When interstitial Ga in Sr2Ga2O5 (space group Pbca, No. 61) is calculated with the study of a defect (r2SCAN, against HSE06's band edges), the defect formation energy at mid-gap under the most favorable growth conditions is 0.97 eV and the midgap interstitial formation energy E_form relative to the elemental phase is 0.92 eV. We ran the study of a defect (r2SCAN, against HSE06's band edges) on interstitial Cl in Bi6MoO12 (space group R-3) and found that its defect formation energy at mid-gap under the most favorable growth conditions is 2.81 eV and its Cl_i formation energy (E_F at midgap, elemental Cl reference) is 1.07 eV. We ran the study of a defect (r2SCAN, against HSE06's band edges) on Y on Mg's site in Mg14HgCdO16 (space group P4/mmm) and found that its defect formation energy at mid-gap under the most favorable growth conditions is 1.99 eV. We ran the study of a defect (r2SCAN+rVV10, against HSE06's band edges) on Fe replacing In in In4Sb3As (space group P-43m, No. 215) and found that its defect formation energy at mid-gap under the most favorable growth conditions is 1.22 eV.